According to DFT (r2SCAN), CrNi₈V (space group P4/m, No. 83) (-2.4% biaxial strain in the (001) plane) has a density of states within about 0.2 eV of the Fermi level of 1.261 states/eV per atom, an energy relative to the unstrained cell of 11.47 meV/atom and a mean in-plane stress, positive in tension of -7.409 GPa.